Computed values

Formula & Case & Method & Remark & C 1s binding energy shift vs. C bound to H and 2 C in gaseous hexafluoroacetylacetone [eV] \\
\hline
dried amorphous SiO2, with strained, exposed Si and 1.4 free OH per nm² & C atom (in C5HF6O2; bonded to H and 2 C) of reacted hexafluoroacetylacetone (enol) (split into C5HF6O2 (on Si) and H (on O)), coverage 0.69 per nm² & HSE06 ΔSCF on r²SCAN+rVV10 geometries & not checked against measurements; one small patch, and a learned potential made the glass; the surface is metastable, as it has a lower form; other products may be lower & -0.53 \\